Simulation summary

Task: estimate the r²SCAN result for the (10-11) surface of CaGa2N2 [P63/mmc].
Answer: γ<sub>surf</sub> 1.4 J/m^2

Q: What does r²SCAN give for the (0001) surface of Y2Cu3Zn14 [R-3m]?
A: The γ<sub>surf</sub> is 1.3 J/m^2.

Q: What does r²SCAN give for the (100) surface of Ag<sub>5</sub>Ta<sub>3</sub>F<sub>20</sub> [#35]?
A: The γ<sub>surf</sub> is 0.1 J/m^2.

Q: What does r²SCAN give for the (20-21) surface of TiSi15C16 [P3m1] (remark: may be polar)?
A: The γ<sub>surf</sub> is 3.3 J/m^2.

Task: estimate the r²SCAN result for the (0001) surface of D019 Co3Pt [P63/mmc].
Answer: γ<sub>surf</sub> 2.1 J/m^2

Q: What does r2SCAN+D4 give for the (110) surface of ZrTe<sub>3</sub> [#63]?
A: The γ<sub>surf</sub> is 0.1 J/m^2.

Task: estimate the PBEsol result for the (001) surface of Ni12B3P [Pm] (no spin).
Answer: γ<sub>surf</sub> 2.5 J/m^2

Q: What does r2SCAN+rVV10 give for the (110) surface of Mg<sub>4</sub>Cd<sub>3</sub>ZnTe<sub>8</sub> [#81]?
A: The γ<sub>surf</sub> is 0.4 J/m^2.